α-cristobalite SiO₂(101) surface with 4.9 single silanol groups per nm², band of the Si-O stretch of OH bonded to Si (mixed with the motion of the slab's own bonds; the lower in wavenumber of 2 such; 2 modes per cell) at the reacting site after the step O-H* + SiMe3(NC4H8) → O-SiMe2(NC4H8)* + CH4, simulation cell of 1.6 nm² | PBEsol (remark: not checked against measurements; the product may have lower forms; rough, from few k-points) | infrared intensity (per cell, summed over both in-plane directions): 270 km/mol